Calculated properties

crystal; symmetry; method; remark; result
WMn4Al; F-43m; PBEsol; -; "average DOS within approximately ±0.4 eV of the Fermi level 1.260 states/eV per atom; near-EF spin polarization 5.17 %; highest spin magnetic moment among all atomic sites 0.271 Bohr magnetons"
Sc5Ru4In; P4/mmm; PET-MAD-S 1.6 (machine-learned potential); without LO-TO splitting; highest optical phonon frequency at Γ 310 cm^-1